Calculated properties

With SCAN+rVV10, we obtain for a neutral Si-on-Rh antisite in ScRhCuSi2 in I-4m2 (25-atom cell, from the pure elements) (remark: doubtful: it includes the strain energy of another functional's geometry) a defect formation energy of 2.08 eV. With DFT-PBEsol, we obtain for the neutral point defect V(Se) in a sheet of Ga2TeSe (32-atom cell, from the pure elements) a defect formation energy of 2.59 eV. Calculations on the neutral point defect V(Au) (next to 10 Au) in ZnAu11Ba in P-1, no. 2 (26-atom cell, from the pure elements) with PET-OMAD-S (machine-learned potential) yield a defect formation energy of 0.63 eV. With DFT-r2SCAN, we obtain for the neutral point defect V(N) (next to 2 Ti and 4 W) in W3TiN4 in Imm2, no. 44 (32-atom cell, from the pure elements) a defect formation energy of 2.21 eV. With DFT-r2SCAN, we obtain for the neutral point defect Au(La) in SnAuLaCa in F-43m, no. 216 (32-atom cell, from the pure elements) (remark: doubtful) a defect formation energy of 2.15 eV. With r2SCAN+rVV10, we obtain for a neutral Tl vacancy (site 2 of 2) in CsRbTl2I4 in P2/m (32-atom cell, from the pure elements) a defect formation energy of 2.35 eV. With r2SCAN+SOC, we obtain for the neutral point defect S(Te) (site 1 of 2) in Y8As3Te4S in R-3m, no. 166 (32-atom cell, from the pure elements) (remark: doubtful: it includes the strain energy of another functional's geometry) a defect formation energy of -0.78 eV. Calculations on the neutral point defect Ti(i) in Ti6N2O in P-31m, no. 162 (27-atom cell, from the pure elements) with OFR2 (remark: doubtful: it includes the strain energy of another functional's geometry) yield a defect formation energy of 5.07 eV.